DFT results

PET-OMat-S (machine-learned potential) run on Hf2NbMo3N6 in P-62m finished: shear modulus (VRH average) = 186.7 GPa, modulus of elasticity (Hill average) = 467.0 GPa, Γ-point frequency of the computational cell's topmost phonon branch = 595.6 1/cm, E_mix (ref. NbMoN₂ and HfMoN₂, both P6̄m2) = -18.57 meV/atom, Poisson's ratio (Hill) = 0.251, polycrystalline longitudinal sound velocity = 7.311 km s⁻¹
DFT-r2SCAN run on beta-silicon carbide finished: shear modulus (VRH average) = 204.5 GPa, modulus of elasticity (Hill average) = 471.8 GPa, mixing energy relative to C and Si in the Fd3̄m structure = -361.6 meV/atom, Poisson's ratio (Hill) = 0.154, polycrystalline longitudinal sound velocity = 12.45 km s⁻¹, polycrystalline shear wave velocity = 7.964 km s⁻¹ [experiment: shear modulus = 186 GPa (β), Young's modulus = 400 GPa (β, ceramic), Poisson's ratio = 0.16 (β, cubic, polycrystal, chemical vapor deposited), longitudinal speed of sound = 11.2 km/s (cubic); SiC (phase not stated): transverse speed of sound = 7.2 km/s (ceramic, armour-grade tile, density 3.155 g/cm3, ultrasonic)]
PET-OMat-S (machine-learned potential) run on Al6As4BiSb in C222 finished: shear modulus (VRH average) = 33.52 GPa, modulus of elasticity (Hill average) = 84.16 GPa, Γ-point frequency of the computational cell's topmost phonon branch = 355.1 1/cm, E_mix (ref. Al₃As₂Bi and Al₃As₂Sb, both I4̄m2) = 0.483 meV/atom
PET-OMat-S (machine-learned potential) run on ZnSiN2 in P3m1 finished: shear modulus (VRH average) = 89.94 GPa, modulus of elasticity (Hill average) = 227.6 GPa, second-order elastic constant C11 = 291.2 GPa, second-order elastic constant C12 = 109.7 GPa, second-order elastic constant C13 = 75.29 GPa, second-order elastic constant C33 = 352.2 GPa
PET-OMat-S (machine-learned potential) run on HfMn₃Fe₃Si₅Ge in #1 (remark: not the ground state) finished: shear modulus (VRH average) = 103.9 GPa, modulus of elasticity (Hill average) = 256.6 GPa, Γ-point frequency of the computational cell's topmost phonon branch = 444.7 1/cm, E_mix (ref. HfMn₃Fe₃Ge₆ and HfMn₃Fe₃Si₆, both P2) = 7.909 meV/atom, Poisson's ratio (Hill) = 0.235, polycrystalline longitudinal sound velocity = 6.431 km s⁻¹
MACE-MPA-0 (machine-learned potential) run on ScCu₂InO₄ in #12 finished: shear modulus (VRH average) = 34.55 GPa, modulus of elasticity (Hill average) = 94.46 GPa, Poisson's ratio (Hill) = 0.367, polycrystalline longitudinal sound velocity = 5.574 km s⁻¹, polycrystalline shear wave velocity = 2.554 km s⁻¹, Debye temperature from elastic constants = 357.7 K
DFT-PBEsol run on Zn₄HfSnO₈ in #216 finished: shear modulus (VRH average) = 48.20 GPa, modulus of elasticity (Hill average) = 132.1 GPa, Γ-point frequency of the computational cell's topmost phonon branch = 752.2 1/cm, E_mix (ref. Zn₂SnO₄ and Zn₂HfO₄, both Fd3̄m) = -1.584 meV/atom, Poisson's ratio (Hill) = 0.370, polycrystalline longitudinal sound velocity = 5.763 km s⁻¹
MACE-MPA-0 (machine-learned potential) run on Ge₇C in #215 finished: shear modulus (VRH average) = 29.01 GPa, modulus of elasticity (Hill average) = 77.47 GPa, Γ-point frequency of the computational cell's topmost phonon branch = 409.7 1/cm, mixing energy relative to C and Ge in the Fd3̄m structure = 264.7 meV/atom, Poisson's ratio (Hill) = 0.335, empirically predicted hardness H_V = 4.380 GPa
PET-OMAD-S (machine-learned potential) run on Mg₂SnSiN₄ in #82 finished: shear modulus (VRH average) = 70.75 GPa, modulus of elasticity (Hill average) = 183.0 GPa, second-order elastic constant C11 = 220.8 GPa, second-order elastic constant C12 = 102.0 GPa, second-order elastic constant C13 = 127.0 GPa, second-order elastic constant C33 = 175.3 GPa
PET-OMat-S (machine-learned potential) run on Hf2TiMoC4 in C2/m finished: shear modulus (VRH average) = 180.4 GPa, modulus of elasticity (Hill average) = 439.8 GPa, Poisson's ratio (Hill) = 0.219, polycrystalline longitudinal sound velocity = 7.056 km s⁻¹, polycrystalline shear wave velocity = 4.232 km s⁻¹, Debye temperature from elastic constants = 620.9 K
MACE-MPA-0+D3(BJ) (machine-learned potential) run on cubic perovskite strontium stannate finished: shear modulus (VRH average) = 89.07 GPa, modulus of elasticity (Hill average) = 222.5 GPa, second-order elastic constant C11 = 292.8 GPa, second-order elastic constant C12 = 75.20 GPa, second-order elastic constant C44 = 77.89 GPa, Poisson's ratio (Hill) = 0.249
PET-OMat-S (machine-learned potential) run on Mg2MnB6 in C2/m finished: shear modulus (VRH average) = 154.8 GPa, modulus of elasticity (Hill average) = 377.4 GPa, Poisson's ratio (Hill) = 0.219, polycrystalline longitudinal sound velocity = 11.05 km s⁻¹, polycrystalline shear wave velocity = 6.629 km s⁻¹, Debye temperature from elastic constants = 1057 K